First-principles data

Task: estimate the DFT (r2SCAN) result for Hg$_3$SeTe$_2$ in P$\bar{3}$m1 (lattice parameters set to Pb$_3$SeTe$_2$ values) (remark: doubtful).
Answer: D(E) averaged from about 0.2 eV below to about 0.2 eV above E$_F$ 0.618 states/eV per atom

Q: What does DFT-PBEsol give for Pb3Zr2Te7 in I4/mmm?
A: The unit-cell parameter a is 5.504 Å, the theoretical density is 7.205 g/cm^3 and the mean NN distance is 2.920 Å.

Q: What does PET-OMat-S (machine-learned potential) give for V6SnSb in Pm-3 (+2% biaxial strain in the (110) plane)?
A: The strain energy per atom is 7.034 meV per atom and the average of the two in-plane principal stresses (tension taken as positive) is 3.824 GPa.

Q: What does SevenNet-0 (machine-learned potential) give for Ni$_2$AuAg in Pmm2?
A: The formation energy is 0.21 eV/atom.

Q: What does DFT (r2SCAN) give for AlTaO$_4$ in Cmc2$_1$?
A: The formation energy is -2.95 eV/atom.

Q: What does SevenNet-l3i5+D3(BJ) (machine-learned potential) give for a free-standing 2D crystal of SnPtS$_4$ (+2.4% equibiaxial in-plane strain)?
A: The strain energy per atom is 10.59 meV per atom and the mean in-plane stress (σ$_{xx}$ + σ$_{yy}$)/2 (negative in compression) is 1.827 N/m.

Task: estimate the rev-vdW-DF2 result for CdSn$_2$GeO$_4$ in Cm.
Answer: unit-cell parameter a 4.905 Å, unit-cell parameter b 4.652 Å, c-axis lattice parameter 11.31 Å, theoretical density 6.340 g/cm^3, mean NN distance 2.106 Å and interaxial angle β in the conventional cell 99.22 degrees

Q: What does rev-vdW-DF2 give for ScBN$_2$ in P$\bar{6}$2m?
A: The V/N is 10.7 Å^3/atom.